{"formula": "titanium orthosilicate", "sg": "F-43m, no. 216", "case": "(001) plane strained biaxially by +0.75%", "xc": "rigid-ion Morse (force field)", "ΔE vs. the undeformed cell [meV/atom]": 0.617, "mean in-plane stress σ∥ (positive = tensile) [GPa]": 0.658}
{"formula": "CaZn2", "sg": "P6/mmm, no. 191", "case": "(0001) plane strained biaxially by +1%", "xc": "MACE-MPA-0 (machine-learned potential)", "ΔE vs. the undeformed cell [meV/atom]": 1.185, "mean in-plane stress σ∥ (positive = tensile) [GPa]": 0.859}
{"formula": "zinc metasilicate", "sg": "C2/m, no. 12", "case": "ε_[010] = +1%, uniaxial", "xc": "MACE-MPA-0 (machine-learned potential)", "ΔE vs. the undeformed cell [meV/atom]": 0.817, "uniaxial stress σ (positive in tension) [GPa]": 2.613}
{"formula": "ordered Ba0.5Sr0.5TiO3", "sg": "P4/mmm, no. 123", "case": "ε_[001] = +1%, uniaxial", "xc": "rigid-ion Morse (force field)", "ΔE vs. the undeformed cell [meV/atom]": 0.546, "uniaxial stress σ (positive in tension) [GPa]": 1.412}